Task: estimate the transition-state theory with Eckart tunneling on ωB97M-V//ωB97X-D3(BJ) result for the gas-phase abstraction Ta(CH3)3Cl2 + GeH3 → Ta(CH3)3Cl + GeH3Cl (remark: not checked against measurements; a structure keeps a stray imaginary mode; strong spin-orbit coupling is left out).
Answer: log10 of the rate constant in cm³ molecule⁻¹ s⁻¹ (100 °C, high-pressure limit) -17.0, log10 of the rate constant in cm³ molecule⁻¹ s⁻¹ (200 °C, high-pressure limit) -16.3, log10 of the rate constant in cm³ molecule⁻¹ s⁻¹ (300 °C, high-pressure limit) -15.8 and log10 of the rate constant in cm³ molecule⁻¹ s⁻¹ (400 °C, high-pressure limit) -15.4

Task: estimate the transition-state theory with Eckart tunneling on r2SCAN-D4//ωB97X-D3(BJ) (ωB97X-V for some structures) result for the gas-phase formation of RuO(C₂H₅)F₃ and Zn(C₂H₅)F from RuOF₄ and Zn(C₂H₅)₂ via ligand exchange (remark: not checked against measurements; a lower saddle may exist; overstated, as the saddle lies below the reactants).
Answer: log10 of the rate constant in cm³ molecule⁻¹ s⁻¹ (100 °C, high-pressure limit) -10.7, log10 of the rate constant in cm³ molecule⁻¹ s⁻¹ (200 °C, high-pressure limit) -11.6, log10 of the rate constant in cm³ molecule⁻¹ s⁻¹ (300 °C, high-pressure limit) -12.2 and log10 of the rate constant in cm³ molecule⁻¹ s⁻¹ (400 °C, high-pressure limit) -12.6

Q: What does transition-state theory with Eckart tunneling on CCSD(T)//ωB97X-D3(BJ) give for the homogeneous gas-phase protolytic reaction between Ta(CH₃)₂Cl₂F and HF producing Ta(CH₃)Cl₂F₂ and CH₄ (remark: the same calculation in ωB97M-V missed its lab check on rates; its basis overbinds saddles with such heavy atoms, so the barrier is probably too low)?
A: The log10 of the rate constant in cm³ molecule⁻¹ s⁻¹ (100 °C, high-pressure limit) is -16.3, the log10 of the rate constant in cm³ molecule⁻¹ s⁻¹ (200 °C, high-pressure limit) is -15.7, the log10 of the rate constant in cm³ molecule⁻¹ s⁻¹ (300 °C, high-pressure limit) is -15.2 and the log10 of the rate constant in cm³ molecule⁻¹ s⁻¹ (400 °C, high-pressure limit) is -14.9.

Q: What does transition-state theory with Eckart tunneling on r2SCAN-D4//ωB97X-D3(BJ) give for the homogeneous gas-phase protolytic reaction between MoF₆ and HBr producing MoBrF₅ and HF (remark: the same calculation in ωB97M-V missed its lab check on rates; part of the path wasn't followed, so the barrier may be higher)?
A: The log10 of the rate constant in cm³ molecule⁻¹ s⁻¹ (100 °C, high-pressure limit) is -24.1, the log10 of the rate constant in cm³ molecule⁻¹ s⁻¹ (200 °C, high-pressure limit) is -21.7, the log10 of the rate constant in cm³ molecule⁻¹ s⁻¹ (300 °C, high-pressure limit) is -20.1 and the log10 of the rate constant in cm³ molecule⁻¹ s⁻¹ (400 °C, high-pressure limit) is -18.9.

Q: What does transition-state theory with Eckart tunneling on PW6B95-D3(BJ)//ωB97X-D3(BJ) give for the gas-phase oxidative addition RhCl(PF3) + CH3OH → RhH(CH3O)Cl(PF3) (remark: the same calculation in ωB97M-V missed its lab check on rates; needs a change of spin, so may be far slower; another path, which needs no crossing of spins, may set the rate; may be far slower at low pressure)?
A: The log10 of the rate constant in cm³ molecule⁻¹ s⁻¹ (100 °C, singlet path, high-pressure limit) is -17.8, the log10 of the rate constant in cm³ molecule⁻¹ s⁻¹ (200 °C, singlet path, high-pressure limit) is -17.2, the log10 of the rate constant in cm³ molecule⁻¹ s⁻¹ (300 °C, singlet path, high-pressure limit) is -16.8 and the log10 of the rate constant in cm³ molecule⁻¹ s⁻¹ (400 °C, singlet path, high-pressure limit) is -16.4.

Q: What does transition-state theory with Eckart tunneling on PW6B95-D3(BJ)//ωB97X-D3(BJ) (ωB97X-V for some structures) give for the gas-phase oxidative addition Ru(PhEt) + HF → RuH(PhEt)F (PhEt: ethylbenzene) (remark: the same calculation in ωB97M-V missed its lab check on rates; needs a change of spin, so may be far slower; may be far slower at low pressure; a path in another spin may be far faster)?
A: The log10 of the rate constant in cm³ molecule⁻¹ s⁻¹ (100 °C, triplet path, high-pressure limit) is -16.6, the log10 of the rate constant in cm³ molecule⁻¹ s⁻¹ (200 °C, triplet path, high-pressure limit) is -15.8, the log10 of the rate constant in cm³ molecule⁻¹ s⁻¹ (300 °C, triplet path, high-pressure limit) is -15.1 and the log10 of the rate constant in cm³ molecule⁻¹ s⁻¹ (400 °C, triplet path, high-pressure limit) is -14.7.

Task: estimate the transition-state theory with Eckart tunneling on r2SCAN-D4//ωB97X-D3(BJ) result for the homogeneous gas-phase protolytic reaction between VOCl₃ and H₂O₂ producing VO(OOH)Cl₂ and HCl (remark: the same calculation in ωB97M-V missed its lab check on rates).
Answer: log10 of the rate constant in cm³ molecule⁻¹ s⁻¹ (100 °C, high-pressure limit) -18.0, log10 of the rate constant in cm³ molecule⁻¹ s⁻¹ (200 °C, high-pressure limit) -17.3, log10 of the rate constant in cm³ molecule⁻¹ s⁻¹ (300 °C, high-pressure limit) -16.7 and log10 of the rate constant in cm³ molecule⁻¹ s⁻¹ (400 °C, high-pressure limit) -16.3

Q: What does transition-state theory with Eckart tunneling on r2SCAN-D4//ωB97X-D3(BJ) give for the gas-phase ligand exchange B(CH3)3 + Si(CH3)3(N(CH3)2) → B(CH3)2(N(CH3)2) + Si(CH3)4 (remark: not checked against measurements)?
A: The log10 of the rate constant in cm³ molecule⁻¹ s⁻¹ (100 °C, high-pressure limit) is -37.8, the log10 of the rate constant in cm³ molecule⁻¹ s⁻¹ (200 °C, high-pressure limit) is -33.4, the log10 of the rate constant in cm³ molecule⁻¹ s⁻¹ (300 °C, high-pressure limit) is -30.5 and the log10 of the rate constant in cm³ molecule⁻¹ s⁻¹ (400 °C, high-pressure limit) is -28.4.

Q: What does transition-state theory with Eckart tunneling on PW6B95-D3(BJ)//ωB97X-D3(BJ) give for the homogeneous gas reaction Nb(CH₃)₃Cl₂ + SiCl₂ → Nb(SiCl₂CH₃)(CH₃)₂Cl₂ (bond insertion) (remark: the same calculation in ωB97M-V missed its lab check on rates; a lower saddle may exist; may be far slower at low pressure)?
A: The log10 of the rate constant in cm³ molecule⁻¹ s⁻¹ (100 °C, high-pressure limit) is -16.2, the log10 of the rate constant in cm³ molecule⁻¹ s⁻¹ (200 °C, high-pressure limit) is -15.9, the log10 of the rate constant in cm³ molecule⁻¹ s⁻¹ (300 °C, high-pressure limit) is -15.7 and the log10 of the rate constant in cm³ molecule⁻¹ s⁻¹ (400 °C, high-pressure limit) is -15.5.

Q: What does transition-state theory with Eckart tunneling on PBE0-D3(BJ)//ωB97X-D3(BJ) give for the gas-phase protolysis Ru(MeCp)2 + CH3OH → Ru(CH3O)(MeCp) + MeCpH (MeCpH: 1-methylcyclopentadiene) (remark: the same calculation in ωB97M-V missed its lab check on rates)?
A: The log10 of the rate constant in cm³ molecule⁻¹ s⁻¹ (100 °C, high-pressure limit) is -42.8, the log10 of the rate constant in cm³ molecule⁻¹ s⁻¹ (200 °C, high-pressure limit) is -35.5, the log10 of the rate constant in cm³ molecule⁻¹ s⁻¹ (300 °C, high-pressure limit) is -31.4 and the log10 of the rate constant in cm³ molecule⁻¹ s⁻¹ (400 °C, high-pressure limit) is -28.7.

Q: What does transition-state theory with Eckart tunneling on PBE0-D3(BJ)//ωB97X-D3(BJ) give for the homogeneous gas-phase protolytic reaction between ReF₆ and HI producing ReF₅I and HF (remark: the same calculation in ωB97M-V missed its lab check on rates; strong spin-orbit coupling is left out)?
A: The log10 of the rate constant in cm³ molecule⁻¹ s⁻¹ (100 °C, high-pressure limit) is -28.0, the log10 of the rate constant in cm³ molecule⁻¹ s⁻¹ (200 °C, high-pressure limit) is -24.9, the log10 of the rate constant in cm³ molecule⁻¹ s⁻¹ (300 °C, high-pressure limit) is -22.8 and the log10 of the rate constant in cm³ molecule⁻¹ s⁻¹ (400 °C, high-pressure limit) is -21.4.

Task: estimate the transition-state theory with Eckart tunneling on CCSD(T)//ωB97X-D3(BJ) result for the gas-phase oxidative addition Ir(CH2CHCH2)(CO)2 + HI → IrH(CH2CHCH2)I(CO)2 (remark: the same calculation in ωB97M-V missed its lab check on rates; overstated, as the saddle lies below the reactants; may be far slower at low pressure; its basis overbinds saddles with such heavy atoms, so the barrier is probably too low).
Answer: log10 of the rate constant in cm³ molecule⁻¹ s⁻¹ (100 °C, high-pressure limit) -10.9, log10 of the rate constant in cm³ molecule⁻¹ s⁻¹ (200 °C, high-pressure limit) -11.5, log10 of the rate constant in cm³ molecule⁻¹ s⁻¹ (300 °C, high-pressure limit) -11.9 and log10 of the rate constant in cm³ molecule⁻¹ s⁻¹ (400 °C, high-pressure limit) -12.1